- Hg3Te2I2 in Cmm2, no. 35: r2SCAN+rVV10 calculated E_gap 1.37 eV [expt.: Hg3Te2I2 (monoclinic, C2/c): band gap 2.1 eV]